DFT results

When a substitutional indium impurity at the silicon site (In_Si) (site 1 of 2) in GeO8Si3 (space group P2/m) (1/12 substitution) is calculated with revPBE, the calculated widest gap near the Fermi level is 3.596 eV and the calculated gap between filled and empty levels is 0.000 eV.